First-principles data

At the GGA-PBEsol level, Li3Na3Cl4I2 (P2/m, #10) shows a bulk modulus of 26 GPa. According to PET-MAD-S 1.6 (machine-learned potential), GaIn2Sb3 (Imm2, #44) has a bulk modulus of 44 GPa. At the LDA level, KCl (Pm-3m) shows a bulk modulus of 30 GPa. Measurements on KCl (Pm-3m) find a bulk modulus of 28.7 GPa (B2, high-pressure phase, extrapolated to zero pressure, static compression). At the MACE-MPA-0 (machine-learned potential) level, PtNiGeSi (Pmn21, #31) shows a bulk modulus of 144 GPa. According to GGA-PBEsol, ordered NaCl0.6Br0.4 (C2/m, #12) has a bulk modulus of 25 GPa. At the r²SCAN level, Hf3N4 (hafnium(IV) nitride) (I-43d, #220) shows a bulk modulus of 149 GPa. Experiment gives Hf3N4 (cubic (c-Hf3N4), I-43d) a bulk modulus of 227 GPa. At the PET-OMat-S (machine-learned potential) level, RuRh2CoAl4 (P4mm) shows a bulk modulus of 186 GPa. At the GGA-PBEsol level, Al3NiCoIr (P4mm, #99) shows a bulk modulus of 200 GPa.